Relaxed structures from a DFT study of Cr on Ga's site at the As core of the Lomer edge dislocation in GaAs (F-43m)

They can include metastable forms and reference structures, such as a clean host or a free molecule. Learned potentials proposed many of the starting structures, and made any amorphous part.

The defect in the dipole's cell (As280CrGa279, charge -2, net moment 5 μB), relaxed in r2SCAN:
560
Lattice="19.9079 -20.1493 -2.0116 19.9108 20.1493 1.9971 0 0 16.0337" pbc="T T T"
Ga 19.959 -17.998 -0.007
As 22.053 -16.561 -0.008
As 18.091 -16.495 -0.007
Ga 24.441 -12.279 -0.008
Ga 20.45 -12.243 -0.007
Ga 16.548 -12.144 -0.006
Ga 12.631 -11.986 -0.005
As 26.515 -10.882 -0.008
As 18.534 -10.754 -0.006
As 22.461 -10.807 -0.008
As 10.615 -10.678 -0.004
As 14.638 -10.682 -0.005
Ga 8.632 -6.678 -0.003
Ga 12.599 -6.678 -0.005
Ga 16.5 -6.565 -0.006
Ga 20.376 -6.473 -0.008
Ga 24.403 -6.456 -0.008
Ga 28.528 -6.359 -0.027
Ga 32.523 -6.359 -0.029
As 10.615 -5.366 -0.004
As 6.727 -5.227 -0.003
As 14.504 -5.227 -0.005
As 18.356 -5.038 -0.006
As 22.323 -5.026 -0.006
As 26.374 -4.972 0.003
As 34.676 -4.973 0
Ga 9.399 -1.24 -0.004
Ga 11.833 -1.24 -0.004
Ga 5.557 -0.821 -0.002
Ga 15.673 -0.821 -0.006
Ga 1.547 -0.738 -0.001
Ga 19.684 -0.738 -0.007
Ga 23.716 -0.691 -0.006
Ga 37.333 -0.69 -0.011
Ga 27.755 -0.63 0.025
Ga 33.294 -0.632 0.022
As 30.526 -4.85 0.06
As 19.568 -19.397 1.998
Ga 18.303 -15.087 1.999
Ga 22.265 -15.137 1.996
As 20.338 -13.665 1.998
As 24.352 -13.735 1.995
As 16.477 -13.521 1.999
Ga 18.536 -9.36 1.998
Ga 22.469 -9.358 1.996
Ga 26.522 -9.379 1.995
Ga 30.525 -9.382 1.993
Ga 10.615 -9.336 2
Ga 14.628 -9.336 1.999
As 8.606 -8.02 2.001
As 12.624 -8.02 1.999
As 16.579 -7.935 1.999
As 20.475 -7.899 1.997
As 24.474 -7.924 1.995
As 28.517 -7.862 1.994
Ga 10.615 -4.032 2
Ga 6.847 -3.865 2.001
Ga 14.385 -3.865 1.999
Ga 18.154 -3.624 1.997
Ga 22.116 -3.589 1.996
Ga 26.211 -3.478 1.995
Ga 34.837 -3.478 1.992
Cr 30.523 -3.17 1.993
As 8.793 -2.515 2
As 12.438 -2.516 2.001
As 5.127 -2.214 2.003
As 16.104 -2.213 1.998
As 20.033 -2.144 1.997
As 24.026 -2.11 1.996
As 37.023 -2.109 1.991
As 28.167 -2.004 1.996
As 32.877 -2.005 1.991
Ga 8.188 1.912 2.002
Ga 13.045 1.912 1.999
Ga 4.061 2.102 2.004
Ga 17.171 2.102 1.997
Ga 21.182 2.151 1.997
Ga 25.104 2.218 1.996
Ga 35.948 2.22 1.991
Ga 28.798 2.658 1.993
Ga 32.258 2.663 1.993
As 10.616 3.109 2.001
As 6.246 3.469 2.002
As 14.986 3.469 1.999
As 19.088 3.588 1.998
As 23.051 3.653 1.997
As 26.774 3.922 1.994
As 34.281 3.926 1.992
As 30.526 4.266 1.994
Ga 8.605 7.725 2.001
Ga 12.629 7.725 2
Ga 16.701 7.87 1.999
Ga 20.693 7.906 1.997
Ga 24.594 8.004 1.995
Ga 28.511 8.163 1.994
As 10.617 9.246 2.002
As 14.627 9.267 2.001
As 18.681 9.341 1.999
As 22.608 9.395 1.996
As 26.503 9.466 1.995
Ga 24.642 13.584 1.995
Ga 16.74 13.693 2
Ga 20.766 13.676 1.997
As 18.819 15.123 2
As 22.785 15.11 1.997
As 30.524 -4.85 3.927
Ga 19.956 -17.999 4.002
As 22.05 -16.562 4.001
As 18.088 -16.497 4.006
Ga 24.441 -12.279 3.999
Ga 20.449 -12.243 4.002
Ga 16.547 -12.145 4.003
Ga 12.631 -11.985 4.003
As 26.515 -10.882 3.997
As 18.534 -10.755 4.002
As 22.46 -10.807 4
As 10.615 -10.678 4.005
As 14.638 -10.682 4.003
Ga 8.632 -6.678 4.005
Ga 12.599 -6.677 4.003
Ga 16.5 -6.565 4.003
Ga 20.376 -6.473 4.001
Ga 24.402 -6.455 3.998
Ga 28.527 -6.358 4.015
Ga 32.523 -6.358 4.013
As 10.615 -5.365 4.004
As 6.727 -5.227 4.005
As 14.504 -5.227 4.004
As 18.356 -5.038 4.001
As 22.323 -5.026 3.998
As 26.374 -4.972 3.986
As 34.675 -4.972 3.983
Ga 9.399 -1.24 4.005
Ga 11.833 -1.24 4.005
Ga 5.557 -0.821 4.007
Ga 15.673 -0.821 4.003
Ga 1.548 -0.738 4.008
Ga 19.684 -0.738 4.002
Ga 23.716 -0.691 3.998
Ga 37.334 -0.69 3.992
Ga 27.754 -0.629 3.965
Ga 33.293 -0.632 3.961
As 7.754 0.529 4.006
As 13.477 0.53 4.003
As 3.686 0.698 4.008
As 17.546 0.698 4.002
As 21.572 0.752 4.002
As 25.587 0.849 4.008
As 35.463 0.85 4.001
As 29.28 1.313 3.994
As 31.776 1.317 3.993
Ga 10.617 4.638 4.005
Ga 6.409 4.914 4.006
Ga 14.825 4.914 4.003
Ga 18.876 5.012 4.002
Ga 22.839 5.061 4.002
Ga 26.68 5.295 3.997
Ga 34.373 5.297 3.996
Ga 30.526 5.565 3.996
As 8.584 6.216 4.005
As 12.649 6.216 4.004
As 16.789 6.414 4.003
As 20.804 6.484 4.002
As 24.665 6.627 3.999
As 28.517 6.83 3.998
As 32.535 6.831 3.997
Ga 14.621 10.769 4.003
Ga 18.674 10.79 4.002
Ga 22.606 10.789 4
Ga 26.513 10.812 3.999
As 16.668 12.225 4.003
As 20.666 12.25 4.001
As 24.562 12.214 3.999
As 12.626 12.287 4.004
Ga 22.988 16.525 4.001
Ga 19.025 16.561 4.002
As 21.109 18.005 4.001
As 19.553 -19.402 6.004
Ga 18.301 -15.089 6.009
Ga 22.263 -15.139 6.005
As 20.336 -13.666 6.007
As 24.349 -13.736 6.003
As 16.476 -13.521 6.008
Ga 18.534 -9.36 6.007
Ga 22.466 -9.36 6.003
Ga 26.509 -9.397 6.008
Ga 10.615 -9.335 6.009
Ga 14.628 -9.336 6.007
As 8.606 -8.02 6.01
As 12.624 -8.019 6.008
As 16.579 -7.935 6.007
As 20.474 -7.9 6.005
As 24.472 -7.927 6.001
As 28.507 -7.891 6.003
Ga 10.616 -4.032 6.008
Ga 6.844 -3.864 6.009
Ga 14.388 -3.864 6.008
Ga 18.163 -3.624 6.005
Ga 22.138 -3.593 6.001
Ga 26.238 -3.522 5.989
Ga 34.812 -3.522 5.986
Ga 30.525 -3.439 5.952
As 8.791 -2.515 6.009
As 12.44 -2.516 6.009
As 5.12 -2.215 6.011
As 16.11 -2.214 6.006
As 20.049 -2.147 6.004
As 24.062 -2.116 5.999
As 36.988 -2.115 5.993
As 28.225 -2.024 5.98
As 32.823 -2.025 5.977
Ga 8.186 1.911 6.011
Ga 13.046 1.911 6.008
Ga 4.059 2.101 6.013
Ga 17.174 2.101 6.006
Ga 21.185 2.149 6.006
Ga 25.108 2.216 6.008
Ga 35.945 2.217 6.001
Ga 28.793 2.663 5.986
Ga 32.26 2.665 5.986
As 10.616 3.108 6.009
As 6.245 3.469 6.01
As 14.987 3.468 6.007
As 19.091 3.587 6.007
As 23.053 3.651 6.01
As 26.771 3.925 6.003
As 34.282 3.927 6.001
As 30.526 4.266 6
Ga 8.605 7.725 6.01
Ga 12.629 7.725 6.009
Ga 16.701 7.87 6.007
Ga 20.693 7.906 6.006
Ga 24.595 8.003 6.004
Ga 28.511 8.163 6.002
As 10.617 9.246 6.007
As 14.627 9.267 6.006
As 18.681 9.341 6.006
As 22.608 9.394 6.004
As 26.503 9.466 6.004
Ga 24.642 13.584 6.004
Ga 16.74 13.694 6.006
Ga 20.766 13.676 6.006
As 18.819 15.124 6.003
As 22.785 15.111 6.004
Ga 19.948 -18.004 8.009
As 22.044 -16.565 8.007
As 18.075 -16.509 8.009
Ga 24.435 -12.286 8.009
Ga 20.449 -12.242 8.009
Ga 16.546 -12.144 8.011
Ga 12.63 -11.985 8.012
As 26.51 -10.892 8.009
As 18.533 -10.755 8.011
As 22.46 -10.808 8.008
As 10.615 -10.677 8.013
As 14.637 -10.681 8.012
Ga 8.632 -6.678 8.014
Ga 12.599 -6.677 8.012
Ga 16.501 -6.565 8.011
Ga 20.376 -6.474 8.009
Ga 24.392 -6.466 8.005
Ga 28.48 -6.392 8.005
Ga 32.57 -6.392 8.003
As 10.615 -5.365 8.013
As 6.726 -5.226 8.014
As 14.505 -5.226 8.012
As 18.358 -5.038 8.01
As 22.325 -5.026 8.007
As 26.366 -4.977 8.002
As 34.684 -4.977 7.999
As 30.525 -4.869 8.008
Ga 9.398 -1.239 8.013
Ga 11.833 -1.24 8.013
Ga 5.552 -0.822 8.015
Ga 15.679 -0.822 8.01
Ga 1.536 -0.742 8.015
Ga 19.695 -0.742 8.009
Ga 23.736 -0.701 8.005
Ga 37.314 -0.701 7.999
Ga 27.826 -0.643 7.99
Ga 33.225 -0.643 7.987
As 7.75 0.528 8.014
As 13.48 0.528 8.011
As 3.677 0.695 8.016
As 17.554 0.696 8.009
As 21.587 0.746 8.008
As 25.623 0.821 8.005
As 35.429 0.823 7.999
As 29.282 1.334 8.002
As 31.771 1.336 8.001
Ga 10.617 4.636 8.013
Ga 6.406 4.912 8.015
Ga 14.827 4.912 8.012
Ga 18.879 5.01 8.011
Ga 22.842 5.059 8.014
Ga 26.682 5.297 8.006
Ga 34.371 5.298 8.003
Ga 30.526 5.564 8.004
As 8.583 6.213 8.013
As 12.65 6.213 8.011
As 16.792 6.412 8.01
As 20.806 6.483 8.012
As 24.666 6.627 8.008
As 28.518 6.831 8.007
As 32.534 6.831 8.005
Ga 10.617 10.748 8.018
Ga 14.633 10.752 8.017
Ga 18.677 10.788 8.01
Ga 22.608 10.789 8.009
Ga 26.514 10.812 8.008
As 16.67 12.222 8.008
As 20.668 12.249 8.009
As 24.563 12.214 8.008
As 12.635 12.259 8.013
Ga 22.979 16.525 8.008
Ga 19.004 16.557 8.006
As 21.093 18.003 8.008
As 19.553 -19.402 10.014
Ga 18.3 -15.089 10.009
Ga 22.26 -15.142 10.012
As 20.335 -13.666 10.011
As 24.346 -13.742 10.011
As 16.476 -13.521 10.014
Ga 18.535 -9.36 10.014
Ga 22.464 -9.362 10.012
Ga 26.505 -9.399 10.011
Ga 10.615 -9.335 10.018
Ga 14.628 -9.336 10.016
As 8.606 -8.02 10.018
As 12.624 -8.019 10.016
As 16.579 -7.935 10.015
As 20.474 -7.899 10.014
As 24.47 -7.928 10.012
As 28.51 -7.887 10.011
Ga 10.615 -4.032 10.017
Ga 6.843 -3.864 10.018
Ga 14.389 -3.864 10.016
Ga 18.165 -3.624 10.014
Ga 22.14 -3.595 10.013
Ga 26.235 -3.528 10.011
Ga 34.816 -3.529 10.009
Ga 30.525 -3.39 10.01
As 8.791 -2.515 10.017
As 12.44 -2.516 10.017
As 5.119 -2.215 10.019
As 16.112 -2.215 10.015
As 20.052 -2.148 10.014
As 24.066 -2.118 10.013
As 36.984 -2.117 10.007
As 28.228 -2.025 10.012
As 32.822 -2.026 10.009
Ga 8.184 1.909 10.018
Ga 13.048 1.909 10.015
Ga 4.054 2.099 10.02
Ga 17.179 2.099 10.014
Ga 21.193 2.145 10.013
Ga 25.129 2.199 10.013
Ga 35.924 2.2 10.007
Ga 28.793 2.666 10.011
Ga 32.259 2.667 10.009
As 10.616 3.105 10.016
As 6.241 3.466 10.018
As 14.991 3.466 10.015
As 19.097 3.584 10.014
As 23.067 3.64 10.014
As 26.772 3.926 10.011
As 34.281 3.927 10.009
As 30.526 4.267 10.01
Ga 8.602 7.717 10.019
Ga 12.631 7.716 10.018
Ga 16.706 7.863 10.017
Ga 20.694 7.906 10.014
Ga 24.596 8.004 10.012
Ga 28.512 8.164 10.011
As 10.617 9.235 10.018
As 14.632 9.257 10.017
As 18.682 9.34 10.014
As 22.609 9.394 10.013
As 26.504 9.467 10.012
Ga 24.641 13.585 10.012
Ga 16.751 13.682 10.013
Ga 20.766 13.675 10.013
As 18.817 15.123 10.012
As 22.784 15.111 10.013
Ga 19.955 -18 12.017
As 22.049 -16.563 12.017
As 18.088 -16.497 12.013
Ga 24.435 -12.286 12.014
Ga 20.448 -12.245 12.016
Ga 16.547 -12.145 12.019
Ga 12.631 -11.985 12.021
As 26.51 -10.892 12.013
As 18.533 -10.755 12.018
As 22.459 -10.809 12.016
As 10.615 -10.678 12.021
As 14.638 -10.682 12.019
Ga 8.632 -6.678 12.023
Ga 12.599 -6.677 12.021
Ga 16.501 -6.565 12.02
Ga 20.376 -6.474 12.018
Ga 24.392 -6.466 12.018
Ga 28.48 -6.392 12.017
Ga 32.571 -6.393 12.015
As 10.615 -5.365 12.021
As 6.726 -5.226 12.022
As 14.505 -5.226 12.02
As 18.358 -5.038 12.019
As 22.325 -5.026 12.019
As 26.366 -4.977 12.021
As 34.684 -4.977 12.018
As 30.525 -4.869 12.012
Ga 9.398 -1.239 12.021
Ga 11.833 -1.24 12.021
Ga 5.551 -0.822 12.024
Ga 15.679 -0.822 12.019
Ga 1.536 -0.742 12.025
Ga 19.695 -0.742 12.019
Ga 23.736 -0.701 12.021
Ga 37.315 -0.701 12.015
Ga 27.826 -0.643 12.034
Ga 33.225 -0.643 12.031
As 7.75 0.528 12.023
As 13.48 0.528 12.02
As 3.677 0.695 12.025
As 17.554 0.696 12.018
As 21.587 0.747 12.018
As 25.623 0.821 12.021
As 35.429 0.823 12.015
As 29.282 1.334 12.02
As 31.772 1.336 12.018
Ga 10.617 4.632 12.021
Ga 6.405 4.909 12.022
Ga 14.828 4.908 12.019
Ga 18.881 5.007 12.017
Ga 22.842 5.059 12.014
Ga 26.682 5.296 12.018
Ga 34.371 5.298 12.014
Ga 30.526 5.564 12.017
As 8.582 6.208 12.022
As 12.651 6.208 12.02
As 16.795 6.407 12.019
As 20.807 6.482 12.016
As 24.667 6.626 12.016
As 28.518 6.83 12.015
As 32.534 6.831 12.013
Ga 10.617 10.742 12.021
Ga 14.637 10.749 12.02
Ga 18.678 10.786 12.019
Ga 22.607 10.789 12.017
Ga 26.514 10.813 12.016
As 16.672 12.221 12.02
As 20.667 12.25 12.018
As 24.563 12.215 12.016
As 12.632 12.262 12.021
Ga 22.977 16.525 12.017
Ga 19.002 16.554 12.019
As 21.089 18.002 12.017
As 19.567 -19.397 14.022
Ga 18.303 -15.087 14.021
Ga 22.265 -15.138 14.021
As 20.338 -13.665 14.021
As 24.351 -13.736 14.021
As 16.477 -13.521 14.023
Ga 18.535 -9.36 14.023
Ga 22.465 -9.361 14.021
Ga 26.509 -9.397 14.015
Ga 10.615 -9.336 14.026
Ga 14.628 -9.337 14.024
As 8.606 -8.02 14.026
As 12.624 -8.02 14.024
As 16.579 -7.935 14.023
As 20.474 -7.9 14.022
As 24.471 -7.927 14.023
As 28.507 -7.89 14.018
Ga 10.616 -4.032 14.026
Ga 6.844 -3.864 14.026
Ga 14.388 -3.864 14.025
Ga 18.163 -3.624 14.023
Ga 22.138 -3.593 14.025
Ga 26.238 -3.522 14.034
Ga 34.813 -3.522 14.031
As 8.791 -2.515 14.025
As 12.44 -2.516 14.026
As 5.12 -2.215 14.028
As 16.11 -2.214 14.024
As 20.049 -2.147 14.024
As 24.062 -2.116 14.026
As 36.988 -2.115 14.021
As 28.226 -2.025 14.044
As 32.824 -2.025 14.04
Ga 8.186 1.91 14.027
Ga 13.046 1.91 14.024
Ga 4.058 2.1 14.028
Ga 17.174 2.1 14.022
Ga 21.185 2.149 14.021
Ga 25.108 2.216 14.019
Ga 35.945 2.217 14.013
Ga 28.795 2.661 14.036
Ga 32.261 2.665 14.032
As 10.616 3.106 14.026
As 6.244 3.467 14.027
As 14.988 3.467 14.024
As 19.091 3.586 14.023
As 23.054 3.651 14.017
As 26.772 3.924 14.02
As 34.283 3.927 14.017
As 30.526 4.265 14.021
Ga 8.602 7.716 14.024
Ga 12.631 7.716 14.023
Ga 16.706 7.863 14.022
Ga 20.695 7.904 14.021
Ga 24.595 8.003 14.02
Ga 28.511 8.163 14.02
As 10.617 9.235 14.024
As 14.632 9.256 14.022
As 18.683 9.339 14.023
As 22.609 9.394 14.02
As 26.504 9.466 14.02
Ga 24.641 13.585 14.02
Ga 16.751 13.682 14.026
Ga 20.766 13.675 14.023
As 18.817 15.123 14.024
As 22.784 15.111 14.022
Ga 30.526 -3.44 14.068
As 7.754 0.529 16.032
As 13.477 0.529 16.029
As 3.685 0.698 16.033
As 17.546 0.698 16.027
As 21.572 0.752 16.025
As 25.587 0.848 16.019
As 35.463 0.85 16.013
As 29.283 1.311 16.028
As 31.778 1.319 16.026
Ga 10.617 4.636 16.03
Ga 6.407 4.912 16.031
Ga 14.826 4.912 16.028
Ga 18.877 5.011 16.027
Ga 22.839 5.061 16.024
Ga 26.68 5.295 16.026
Ga 34.373 5.297 16.022
Ga 30.526 5.565 16.024
As 8.584 6.214 16.031
As 12.649 6.213 16.03
As 16.79 6.413 16.029
As 20.804 6.484 16.026
As 24.665 6.627 16.025
As 28.517 6.83 16.024
As 32.535 6.831 16.022
Ga 10.617 10.747 16.025
Ga 14.633 10.752 16.023
Ga 18.677 10.788 16.027
Ga 22.607 10.789 16.025
Ga 26.514 10.812 16.024
As 16.671 12.221 16.031
As 20.668 12.249 16.026
As 24.563 12.214 16.024
As 12.635 12.258 16.028
Ga 22.979 16.525 16.027
Ga 19.004 16.557 16.031
As 21.093 18.003 16.027
